Crystal & Space group & System & Functional & Remark & Result \\
\hline
zinc-blende gallium phosphide & - & P vacancy defect (Vac_P), total magnetic moment 1 μB for q = -2 and 0 μB for q = -3 & DD-r²SCAN & one charge is never the lowest (negative U); the same atoms are lower as another defect; the carrier changes its orbital on the way; such barriers missed their lab check, and real ones can be far lower & classical capture barrier from the configuration-coordinate curves (electron capture at charge -2) 0.02 eV; Marcus capture barrier (electron capture at charge -2) 0.02 eV \\
HfC (hafnium carbide) & Fm-3m, no. 225 & under uniaxial tension along [111], all other stress components relaxed & DFT (r2SCAN) & not checked against measurements; in r2SCAN an instability sets in before the peak & engineering tensile strain at the peak stress 35 % \\
C2H4 on clean Cu(100) & - & not dissociated, surface concentration 0.99E14 cm-2 & r²SCAN+rVV10 & - & net Bader charge on the adsorbate -0.06 e; work function change on adsorption -0.49 eV \\
germanium-I & - & complex of S on a lattice site and Sb on a lattice site (S_Ge–Sb_Ge), at the experimental lattice parameters, charge state +1 & DFT (r2SCAN) & - & Bader charge of Ge (mean over 3 atoms 2.7 Å from the defect's centre) 0.25 e; Bader charge of Ge (mean over 3 atoms 3.8 Å from the defect's centre) -0.02 e; Bader charge of Ge (mean over 5 atoms 4.0 Å from the defect's centre) 0.00 e; Bader charge of Ge (mean over 3 atoms 4.4 Å from the defect's centre) 0.03 e; Bader charge of Ge (mean over 3 atoms 5.1 Å from the defect's centre) 0.01 e \\
gaseous W(CO)4(NMe3) & - & name: tetracarbonyl(trimethylamine)tungsten & binary-encounter-Bethe (BEB) theory on G0W0 levels//ωB97X-D3(BJ) & not checked against measurements & peak total electron-impact ionization cross section 30.5 Å²; electron energy at the peak of the ionization cross section 79 eV \\
layered hexagonal (held flat) AlN with Mg on 12.5% of the cation sites and Zr on 12.5% of the cation sites, with the dopants filling adjacent basal planes in turn & - & σ = 0, Al36Mg6Zr6N48 supercell & DFT (LDA) & not checked against measurements & energy relative to the wurtzite phase 130.3 meV per formula unit \\
amorphous In-Ga-Zn oxide (In:Ga:Zn = 2:1:1) & - & In atom (neighbours O at 2.07, 2.15, 2.15, 2.17, 2.20 and 2.23 Å; nearest metal Zn at 2.86 Å), defect-free, quenched sample 8 & r²SCAN ΔSCF & not checked against measurements; a learned potential made the glass & core-level In 3d binding-energy shift (relative to its element's mean in the defect-free film) -0.61 eV \\
CdSe (cadmium selenide) & F-43m, no. 216 & cleavage along the (100) plane & DFT (r2SCAN) & this method missed its lab check; may depend on the slab's thickness; leaves out plastic flow and lattice trapping & Griffith mode-I fracture toughness (lowest over the crack front's directions) 0.202 MPa m^0.5; Griffith mode-I fracture toughness (highest over the crack front's directions) 0.213 MPa m^0.5 \\